Computed values

Li4Yb3SnBi2 (I4mm) was studied in r2SCAN+rVV10, where its bulk elastic modulus equals 35 GPa.